DFT results

At the LC-ωPBE-D3(BJ)/SMD//B3LYP-D4 level, the aqueous cleavage of the Si-Si bond of SiF2-Si on an edge of a ten-atom cage cut from silicon and capped with H, as on a (100) face (a cluster model of silicon) by OH⁻ with N(CH3)4⁺ (3 further explicit waters, etchant at 1 mol/L, its parts already together, an alternative to the lowest path found, associative path) (remark: this method missed its lab check; rough, as a constrained structure stands in for a saddle) shows a Δ‡G at 25 °C (greatest increase from the reactants or any preceding local minimum) of 46.5 kJ mol⁻¹. According to DFT-PBEsol, Mn on Ag's site next to a vacancy of Ag in Ag (Fm-3m) (in the lowest form on its migration path) (remark: a rival form or path lies close; this method missed its lab check) has a defect relaxation volume of -7.1 Å3.